## Er2Te4O11 (C2/c), (001) surface
r2SCAN meta-GGA results
surface energy: 0.30 J/m2

## B-type yttria(4 0 1) surface
r2SCAN meta-GGA results
surface energy: 1.07 J/m2
measured: Y2O3 (monoclinic, C2/m): mean surface energy 2.78 J/m² (surface enthalpy)

## monoclinic La$_6$N$_5$(1 0 -1) surface (C2/m)
r2SCAN meta-GGA results
surface energy: 0.66 J/m2

## LaMnGaO5 (Pbam), (201) surface
r2SCAN+U results
surface energy: 1.17 J/m2

## Be2SnSiAs4 (I-4), (211) surface
r2SCAN meta-GGA results
remark: may be polar
surface energy: 0.99 J/m2

## tetragonal BaPd$_2$Sb$_2$(1 1 1) surface (P4/nmm)
r2SCAN meta-GGA results
surface energy: 0.68 J/m2

## orthorhombic Ba$_7$In$_3$O$_2$(1 0 0) surface (Cmmm)
r2SCAN meta-GGA results
surface energy: 0.45 J/m2

## tetragonal GaTi$_8$N$_4$(2 1 0) surface (I4/m)
r2SCAN meta-GGA results
surface energy: 2.23 J/m2

## trigonal KCaBiCl$_6$(0001) surface (P-31c)
r2SCAN meta-GGA results
remark: may be polar
surface energy: 0.31 J/m2

## hexagonal ErHSe(11-22) surface (P-6m2)
r2SCAN+rVV10 results
surface energy: 1.27 J/m2

## rhombohedral scandium zirconate (Sc$_4$Zr$_3$O$_{12}$) (R3), (3-1-21) slab
r2SCAN meta-GGA results
surface energy: 1.15 J/m2

## RbSnTe3 (P-1), (100) surface
r2SCAN+rVV10 results
surface energy: 0.18 J/m2

## Li2BaMg10 (Fmmm), (100) surface
r2SCAN meta-GGA results
surface energy: 0.64 J/m2

## monoclinic Ti$_3$Nb$_2$Mo(0 1 2) surface (P2$_1$/m)
r2SCAN meta-GGA results
surface energy: 2.31 J/m2

## rhombohedral MoBe$_3$(10-11) surface (R-3m)
r2SCAN meta-GGA results
surface energy: 3.13 J/m2

## hexagonal Li$_4$MgAu(11-20) surface (P6/mmm)
r2SCAN meta-GGA results
surface energy: 0.69 J/m2

## monoclinic GeAsTe$_3$(1 0 -1) surface (P2$_1$/m)
r2SCAN+rVV10 results
surface energy: 0.22 J/m2

## Cu3TeS2 (C2/m), (20-1) surface
r2SCAN meta-GGA results
surface energy: 0.29 J/m2

## Sc6MnBi2 (P-62m), (11-21) surface
r2SCAN meta-GGA results
surface energy: 1.15 J/m2

## cubic scandium pyrogermanate (Sc$_2$Ge$_2$O$_7$) (Fd-3m), (3 3 1) slab
r2SCAN+rVV10 results
remark: may be polar
surface energy: 1.84 J/m2

## monoclinic HfZr$_4$O(1 1 -1) surface (C2/c)
r2SCAN meta-GGA results
surface energy: 2.03 J/m2

## tetragonal ZrMo$_2$Al$_4$(1 1 0) surface (I4/mmm)
r2SCAN meta-GGA results
surface energy: 2.02 J/m2

## hexagonal FeInO$_3$(11-20) surface
r2SCAN+U results
surface energy: 1.39 J/m2

## cubic Ca$_6$ZrS$_8$(1 0 0) surface (Fm-3m)
r2SCAN meta-GGA results
surface energy: 0.51 J/m2